| Formula | Symmetry | System | Functional | Enthalpy of formation [eV per atom] |
|---|---|---|---|---|
| CuGaP | #38 | non-spin-polarized | r²SCAN+rVV10 | -0.3 |